Computed values

C10H8N6 (#4) / r2SCAN+rVV10 / pressure coefficient of the band gap dE_g/dP: -117 meV/GPa / computed dE_g/d ln V: 1.78 eV / computed slope of the minimum direct gap vs. ln(V/V_0): 1.14 eV / B: 15.2 GPa
Au2 F12 Ra1 (#115) / r2SCAN+rVV10 / pressure coefficient of the band gap dE_g/dP: -119 meV/GPa / computed dE_g/d ln V: 2.11 eV / computed slope of the minimum direct gap vs. ln(V/V_0): 2.11 eV / B: 17.8 GPa
RbSbS2 (P-1) / r2SCAN+rVV10 / pressure coefficient of the band gap dE_g/dP: -51.8 meV/GPa / computed dE_g/d ln V: 1.09 eV / computed slope of the minimum direct gap vs. ln(V/V_0): 0.15 eV / B: 21.0 GPa
Bi6 Cr1 O12 (#148) / r2SCAN meta-GGA / pressure coefficient of the band gap dE_g/dP: -30.1 meV/GPa / computed dE_g/d ln V: 2.35 eV / computed slope of the minimum direct gap vs. ln(V/V_0): 2.57 eV / B: 78.1 GPa
lithium calcium orthosilicate (#121) / r2SCAN meta-GGA / pressure coefficient of the band gap dE_g/dP: 68.9 meV/GPa / computed dE_g/d ln V: -6.71 eV / computed slope of the minimum direct gap vs. ln(V/V_0): -6.94 eV / B: 97.4 GPa
Pb4O(PO4)2 (P21/c) / r2SCAN meta-GGA / pressure coefficient of the band gap dE_g/dP: 7.7 meV/GPa / computed dE_g/d ln V: -0.25 eV / B: 32.2 GPa
Mo1 O5 P1 (#9) / r2SCAN+U / pressure coefficient of the band gap dE_g/dP: -18.7 meV/GPa / computed dE_g/d ln V: 0.96 eV / slope of ln(magnetic moment) vs. ln(volume): 0.05 / B: 51.2 GPa
O6 Pb1 Se1 W1 (#2) / r2SCAN meta-GGA / pressure coefficient of the band gap dE_g/dP: -80.5 meV/GPa / computed dE_g/d ln V: 3.90 eV / computed slope of the minimum direct gap vs. ln(V/V_0): 4.10 eV / B: 48.4 GPa
As4 Ba1 Ca6 O17 (#166) / r2SCAN meta-GGA / pressure coefficient of the band gap dE_g/dP: 43.2 meV/GPa / computed dE_g/d ln V: -3.92 eV / computed slope of the minimum direct gap vs. ln(V/V_0): -3.90 eV / B: 90.7 GPa
Ba2 In1 S5 Sb1 (#36) / r2SCAN+rVV10 / pressure coefficient of the band gap dE_g/dP: -12.8 meV/GPa / computed dE_g/d ln V: 0.59 eV / computed slope of the minimum direct gap vs. ln(V/V_0): -0.34 eV / B: 46.5 GPa
F6 La1 Y1 (#84) / r2SCAN meta-GGA / pressure coefficient of the band gap dE_g/dP: 60.5 meV/GPa / computed dE_g/d ln V: -3.18 eV / computed slope of the minimum direct gap vs. ln(V/V_0): -3.18 eV / B: 52.5 GPa
B2 Ca1 S4 (#14) / r2SCAN meta-GGA / pressure coefficient of the band gap dE_g/dP: -23.5 meV/GPa / computed dE_g/d ln V: 1.17 eV / computed slope of the minimum direct gap vs. ln(V/V_0): 1.17 eV / B: 49.9 GPa